DFT results

* Pt12Ag3Sn [P4/mmm, No. 123]: MACE-MPA-0 (machine-learned potential) (remark: without LO-TO splitting) highest zone-center phonon frequency 175 cm-1
* TaRuFeTl [F-43m, No. 216]: PBEsol (remark: without LO-TO splitting) highest zone-center phonon frequency 227 cm-1